Computed values

| formula | space group | functional | remark | result |
|---|---|---|---|---|
| Cs2RbTiCl6 | C2/m | HSE06 | - | sizes of the largest moments within atomic spheres (Ti) 0.83 μB |
| NaRu(CO₃)₂ | #148 | HSE06 | - | sizes of the largest moments within atomic spheres (Ru) 0.67 μB |
| NaYbS₂ | #166 | HSE06 | - | sizes of the largest moments within atomic spheres (Yb) 0.97 μB |
| Pr₃IrO₇ | #63 | HSE06 | 4f moments left out | sizes of the largest moments within atomic spheres (Ir) 0.92 μB; sizes of the largest moments within atomic spheres (O) 0.13 μB |
| Ag₂AlGeSe₄ | #82 | HSE06 | - | sizes of the largest moments within atomic spheres (Ge) 0.14 μB; sizes of the largest moments within atomic spheres (Se) 0.11 μB |
| CuI₂Br₄ | #1 | HSE06 | - | sizes of the largest moments within atomic spheres (Cu) 0.44 μB |
| Cs2TlVBr6 | Fm-3m | HSE06 | - | sizes of the largest moments within atomic spheres (V) 1.85 μB |
| BaCrF₄ | #140 | HSE06 | - | sizes of the largest moments within atomic spheres (Cr) 3.06 μB |
| GaTa4Te4S4 | F-43m | HSE06 | - | sizes of the largest moments within atomic spheres (Ta) 0.15 μB |
| LiCr(CO3)(SO4) | P21 | HSE06 | - | sizes of the largest moments within atomic spheres (Cr) 2.47 μB |
| Cs₂Co₂Mo₃O₁₂ | #19 | HSE06 | - | sizes of the largest moments within atomic spheres (Co) 2.64 μB |
| MgNi4CoO8 | P-1 | HSE06 | - | sizes of the largest moments within atomic spheres (Ni) 1.72 μB; sizes of the largest moments within atomic spheres (Co) 1.05 μB |
| Co2(SeO3)Cl2 | P21/m | HSE06 | - | sizes of the largest moments within atomic spheres (Co) 2.61 μB |
| Ni₅GeO₄(BO₃)₂ | #26 | HSE06 | - | sizes of the largest moments within atomic spheres (Ni) 1.69 μB; sizes of the largest moments within atomic spheres (O) 0.14 μB |
| BaCuSi₂O₆ | #142 | HSE06 | - | sizes of the largest moments within atomic spheres (Cu) 0.74 μB |
| Tl₂LaMnBr₈ | #2 | HSE06 | - | sizes of the largest moments within atomic spheres (Mn) 3.98 μB |
| Ba₂SrBiO₆ | #163 | HSE06 | - | sizes of the largest moments within atomic spheres (O) 0.17 μB |
| Sr₂CuRhO₅ | #36 | HSE06 | - | sizes of the largest moments within atomic spheres (Cu) 0.64 μB; sizes of the largest moments within atomic spheres (Rh) 0.54 μB; sizes of the largest moments within atomic spheres (O) 0.14 μB |
| BiVO₃F | #14 | HSE06 | - | sizes of the largest moments within atomic spheres (V) 0.73 μB |
| BaIrO₄ | #2 | HSE06 | - | sizes of the largest moments within atomic spheres (Ir) 0.35 μB; sizes of the largest moments within atomic spheres (O) 0.18 μB |
| Sr₂Ir₂O₇ | #74 | HSE06 | - | sizes of the largest moments within atomic spheres (Ir) 0.88 μB; sizes of the largest moments within atomic spheres (O) 0.23 μB |
| W₂OF₈ | #13 | HSE06 | - | sizes of the largest moments within atomic spheres (W) 0.72 μB |
| Ba₃BiFe₂O₉ | #164 | HSE06 | - | sizes of the largest moments within atomic spheres (Fe) 3.82 μB |
| NaCe₄N₅ | #12 | HSE06 | - | sizes of the largest moments within atomic spheres (Ce) 0.88 μB |
| Ba₂CuOsO₆ | #139 | HSE06 | - | sizes of the largest moments within atomic spheres (Os) 0.90 μB; sizes of the largest moments within atomic spheres (Cu) 0.79 μB; sizes of the largest moments within atomic spheres (O) 0.16 μB |
| K₆Na₂MnW₆O₂₄·12H₂O | #166 | HSE06 | - | sizes of the largest moments within atomic spheres (Mn) 2.75 μB |
| Rb₂VO(P₂O₇) | #19 | HSE06 | - | sizes of the largest moments within atomic spheres (V) 0.70 μB |
| Ag2NiInF7 | Imma | HSE06 | - | sizes of the largest moments within atomic spheres (Ni) 1.75 μB |
| ZrVO₄ | #109 | HSE06 | - | sizes of the largest moments within atomic spheres (V) 0.80 μB |
| CaAgZnF₆ | #102 | HSE06 | - | sizes of the largest moments within atomic spheres (Ag) 0.64 μB |
| Ba₂Mo₃O₁₀ | #12 | HSE06 | - | sizes of the largest moments within atomic spheres (Mo) 0.47 μB |
| RbAg₂CrCl₈ | #2 | HSE06 | - | sizes of the largest moments within atomic spheres (Cr) 2.77 μB; sizes of the largest moments within atomic spheres (Ag) 0.41 μB; sizes of the largest moments within atomic spheres (Cl) 0.23 μB |